| Compound | Symmetry | System | Theory | Remark | Result |
|---|---|---|---|---|---|
| tetragonal barium titanium oxide | P4mm, no. 99 | Si_Ba, under the most favourable growth conditions for the dopant, Δμ_Si = -0.41 eV and Δμ_Ba = -2.16 eV relative to the elemental phases | r²SCAN with HSE06 band edges | the perfect host is probably unstable at 0 K; not checked against measurements | charge-state +2 formation energy (E_F at the VB maximum) -2.96 eV; charge-state +1 formation energy (E_F at the VB maximum) -0.18 eV; charge-state 0 formation energy (E_F at the VB maximum) 3.07 eV; defect formation energy with E_F halfway between the VBM and CBM 0.35 eV |
| diamond-cubic Ge | Fd-3m | Te on Ge's site, in the growth that favours it most, with chemical potentials relative to the elements of -0.13 eV for Te and 0 eV for Ge | r²SCAN with HSE06 band edges | an unsure finite-size correction; the defect may not keep this charge in a larger cell; not checked against measurements | charge-state -1 formation energy (E_F at the VB maximum) 3.63 eV |
| zircon-type ZrSiO₄ | - | H_O, under the most favourable growth conditions for the dopant, Δμ_H = -0.71 eV and Δμ_O = -4.64 eV relative to the elemental phases | r²SCAN with HSE06 band edges | not checked against measurements | charge-state +1 formation energy (E_F at the VB maximum) -2.58 eV; charge-state 0 formation energy (E_F at the VB maximum) 2.87 eV; charge-state -1 formation energy (E_F at the VB maximum) 8.14 eV; defect formation energy with E_F halfway between the VBM and CBM 0.64 eV |
| bromellite (beryllia) | - | F_O, under the most favourable growth conditions for the dopant, Δμ_F = -5.26 eV and Δμ_O = -5.95 eV relative to the elemental phases | r²SCAN with HSE06 band edges | not checked against measurements | charge-state +1 formation energy (E_F at the VB maximum) -4.02 eV; charge-state 0 formation energy (E_F at the VB maximum) 4.37 eV; charge-state -1 formation energy (E_F at the VB maximum) 11.93 eV; defect formation energy with E_F halfway between the VBM and CBM 0.76 eV |
| ZB indium(III) arsenide | - | P_As, under the most favourable growth conditions for the dopant, Δμ_P = 0 eV and Δμ_As = -0.02 eV relative to the elemental phases | r²SCAN+rVV10 with HSE06 band edges | not checked against measurements | charge-state 0 formation energy (E_F at the VB maximum) 0.03 eV; defect formation energy with E_F halfway between the VBM and CBM 0.03 eV |
| 3R-molybdenum(IV) sulfide | - | Ga_Mo, under the most favourable growth conditions for the dopant, Δμ_Ga = -2.04 eV and Δμ_Mo = -2.97 eV relative to the elemental phases | r²SCAN+rVV10 with HSE06 band edges | not converged with the cell's size; not checked against measurements | charge-state +1 formation energy (E_F at the VB maximum) 4.04 eV |
| gamma-indium monoselenide | - | Ruᵢ, dopant-favourable growth limit, μ_Ru − μ_Ru(elemental) = 0 eV | r²SCAN+rVV10 with HSE06 band edges | a lower state may be missing; not checked against measurements | charge-state +2 formation energy (E_F at the VB maximum) 2.25 eV; charge-state +1 formation energy (E_F at the VB maximum) 1.79 eV; charge-state 0 formation energy (E_F at the VB maximum) 1.93 eV; charge-state -1 formation energy (E_F at the VB maximum) 3.08 eV; defect formation energy with E_F halfway between the VBM and CBM 1.93 eV |
| rhombohedral aluminum trifluoride | - | N_F, under the most favourable growth conditions for the dopant, Δμ_N = -1.03 eV and Δμ_F = -4.43 eV relative to the elemental phases | r²SCAN with HSE06 band edges | an unsure finite-size correction; not checked against measurements | charge-state +4 formation energy (E_F at the VB maximum) -2.60 eV; charge-state +3 formation energy (E_F at the VB maximum) -2.80 eV; charge-state -2 formation energy (E_F at the VB maximum) 20.92 eV |
| ordered Sc₀.₁₂₅Al₀.₈₇₅N | Cm, no. 8 | Cᵢ, atomically ordered alloy, growth limit most favourable to defect formation, carbon chemical potential of 0 eV measured from the element | r²SCAN with HSE06 band edges | a lower state may be missing; not checked against measurements | charge-state +2 formation energy (E_F at the VB maximum) 0.37 eV; charge-state +1 formation energy (E_F at the VB maximum) 2.56 eV; charge-state 0 formation energy (E_F at the VB maximum) 5.34 eV; charge-state -1 formation energy (E_F at the VB maximum) 8.92 eV; charge-state -2 formation energy (E_F at the VB maximum) 13.07 eV; charge-state -3 formation energy (E_F at the VB maximum) 19.36 eV |
| diamond cubic Si | Fd-3m | interstitial Mg, in the growth that favours it most, with chemical potentials relative to the elements of -0.31 eV for Mg | r²SCAN with HSE06 band edges | a lower state may be missing; not checked against measurements | charge-state +2 formation energy (E_F at the VB maximum) 1.06 eV; defect formation energy with E_F halfway between the VBM and CBM 2.20 eV |
| wurtzite GaN | P63mc | Br on N's site, in the growth that favours it most, with chemical potentials relative to the elements of -1.31 eV for Br and -1.3 eV for N | r²SCAN with HSE06 band edges | not converged with the cell's size; not checked against measurements | charge-state +2 formation energy (E_F at the VB maximum) -0.42 eV; defect formation energy with E_F halfway between the VBM and CBM 2.79 eV |
| zinc-blende AlAs | F-43m | interstitial Co, in the growth that favours it most, with chemical potentials relative to the elements of -0.17 eV for Co | r²SCAN with HSE06 band edges | a lower state may be missing; not checked against measurements | charge-state +2 formation energy (E_F at the VB maximum) 0.98 eV; charge-state +1 formation energy (E_F at the VB maximum) 0.64 eV; charge-state 0 formation energy (E_F at the VB maximum) 2.47 eV; charge-state -1 formation energy (E_F at the VB maximum) 4.45 eV; defect formation energy with E_F halfway between the VBM and CBM 1.69 eV |
| zinc blende silicon carbide | - | Sc_C, under the most favourable growth conditions for the dopant, Δμ_Sc = -1.22 eV and Δμ_C = -0.06 eV relative to the elemental phases | r²SCAN with HSE06 band edges + a hydrogenic model with r²SCAN's band mass | not converged with the cell's size; not checked against measurements | charge-state 0 formation energy (E_F at the VB maximum) 9.71 eV |
| α-antimony tritelluride | - | Naᵢ, dopant-favourable growth limit, μ_Na − μ_Na(elemental) = -1.68 eV | r²SCAN+rVV10 with HSE06 band edges + a hydrogenic model with r²SCAN's band mass | an unsure finite-size correction; a lower state may be missing; not checked against measurements | charge-state 0 formation energy (E_F at the VB maximum) 0.99 eV |
| wurtzite zinc(II) oxide | P6₃mc, no. 186 | Nᵢ, dopant-favourable growth limit, μ_N − μ_N(elemental) = -1.03 eV | r²SCAN with HSE06 band edges | a lower state may be missing; not checked against measurements | charge-state +1 formation energy (E_F at the VB maximum) 3.34 eV; charge-state 0 formation energy (E_F at the VB maximum) 5.30 eV; charge-state -1 formation energy (E_F at the VB maximum) 8.49 eV; defect formation energy with E_F halfway between the VBM and CBM 4.61 eV |
| h-BN | P6_3/mmc | copper substitutional on boron, optimal growth conditions for doping, Cu at 0 eV and B at -1.77 eV on a chemical-potential scale where the pure elements are 0 | r²SCAN+rVV10 with HSE06 band edges | not converged with the cell's size; not checked against measurements | charge-state +2 formation energy (E_F at the VB maximum) 5.99 eV; charge-state +1 formation energy (E_F at the VB maximum) 5.23 eV; charge-state 0 formation energy (E_F at the VB maximum) 5.78 eV; charge-state -1 formation energy (E_F at the VB maximum) 8.87 eV; charge-state -2 formation energy (E_F at the VB maximum) 13.25 eV; defect formation energy with E_F halfway between the VBM and CBM 5.78 eV |